Computed values

Task: estimate the DFT-PBE result for Ni3Si (Pm-3m).
Answer: Hill-averaged Poisson ratio 0.288, polycrystalline longitudinal elastic wave velocity vl 6.703 km s⁻¹, speed of sound (shear waves, polycrystal) 3.658 km s⁻¹ and elastic Debye temperature θD 550.0 K

Task: estimate the DFT-PBE result for HgZnSSe (P3m1) (remark: without LO-TO splitting).
Answer: highest Γ-point phonon frequency 274 1/cm